Calculated properties

* KHCO3 (P1, No. 1): r2SCAN strongest infrared line 3356 cm⁻¹, strength of the strongest infrared line 1575 km/mol per formula unit, strength per volume of all the infrared lines 57.46 km/mol per Å³, share of the strongest infrared line in the strength of all 35 %, highest vibration at Γ, without the longitudinal shift 3356 cm⁻¹
* potassium scandium vanadium oxide (K3Sc2V3O12) (Ia-3d, No. 230): r2SCAN strongest infrared line 749 cm⁻¹, strength of the strongest infrared line 7074 km/mol per formula unit, strength per volume of all the infrared lines 78.00 km/mol per Å³, share of the strongest infrared line in the strength of all 33 %, highest vibration at Γ, without the longitudinal shift 932 cm⁻¹